DFT results

formula  space group  theory  remark  max. atomic moment [μB]  magnetization [T]  absolute spin polarisation at the Fermi level [%]  ferromagnetic stabilization energy relative to the lowest competing magnetic order [meV per magnetic atom]
Cr2NbO8  C2/m, no. 12  r2SCAN+rVV10  the magnetic order is undecided  0.33  0.08  81  0.0